Simulation summary

* (OH + H)/Si(100)-(2×1) (one pair per dimer, all OH on one side of the row, then OH → F at 0.8 nm⁻²), recoil ejection of F from the surface, 1.18 nm² slab at 0 K, F launched along the outward normal from 0.59 Å below the top atom, 1 bond to substrate Si: r²SCAN molecular dynamics (remark: not checked against measurements) outward kinetic energy left to the F once it has escaped (estimated after a recoil of 6.737 eV) 0.15 eV, outward kinetic energy left to the F once it has escaped (estimated after a recoil of 8.47 eV) 2.16 eV